DFT results

crystal, symmetry, method, largest atomic spin magnetic moment [μB]
FeS2I, "C2/m, #12", HSE, 1.153